First-principles data

crystal, space group, experiment, functional, calculated band gap [eV]
Co₄Ga₃Ge, No. 146, -, r²SCAN, 0.00
NaCaP, No. 189, -, r2SCAN0, 2.99
Ga₂Te₃, No. 9, Ga2Te3 (F-43m): band gap = 1.3 eV, r2SCANh, 1.44
Be₅Te₃Se₂, No. 5, -, HSE, 2.84
BiGaO3, Pcca, -, HSE, 3.15
LaAgF₄, No. 123, -, HSEsol, 4.72
NaInSn2, P212121, -, r2SCANh, 0.71
CaHgO₂, No. 166, -, r2SCAN+rVV10, 2.81